Calculated properties

| Crystal | Space group | Functional | Surface energy per unit area [J/m²] |
|---|---|---|---|
| Lu2Co2Al(1 1 2) slab | #71 | r²SCAN | 1.5 |